PBEsol + Boltzmann transport with a constant mean free path gives L12 TaRh3 in Pm-3m (r²SCAN geometry) (remark: the same calculation in r2SCAN missed its lab check) an ordinary weak-field Hall coefficient at 295 K (negative if electron-like) of 1.01 ×10⁻¹⁰ m³/C.

scalar-relativistic LDA predicts that a pair of neutral Cd and Cs atoms in vacuum (energies in the center-of-mass system, collision at zero impact parameter, lowest state found) (remark: not checked against measurements) has a distance of closest approach (at 1 eV) of 2.692 Å, a distance of closest approach (at 3 eV) of 2.303 Å, a distance of closest approach (at 10 eV) of 1.904 Å, a distance of closest approach (at 30 eV) of 1.576 Å, a distance of closest approach (at 100 eV) of 1.253 Å and a distance of closest approach (at 300 eV) of 0.996 Å.